First-principles data

[derived from HSE06, and from the study of a defect (r2SCAN+rVV10, against HSE06's band edges, with one trapped carrier's self-interaction removed)] Sr3Al2As4 (C2/c), C incorporated on the As sublattice: formation energy of ionized C at the VBM = 2.70 eV